Computed values

r2SCAN meta-GGA predicts that O7RhSbY2 [Imma] has a valence-band separation Ev1 − Ev2 of 0.64 eV.
r2SCAN meta-GGA gives Cs2Ge2O6Zn [C2221] a valence-band separation Ev1 − Ev2 of 0.00 eV.